Computed values

the Mg_Si substitutional defect at the (131) twin boundary in C54-type TiSi₂ (in place of one silicon atom 0.4 Å off the boundary plane, one impurity atom per 0.73 nm², indexed with a < b < c) was studied in r2SCAN meta-GGA (remark: not checked against measurements), where its solute segregation energy, referenced to a substitutional site in bulk TiSi₂ (negative values favour segregation) equals -0.42 eV.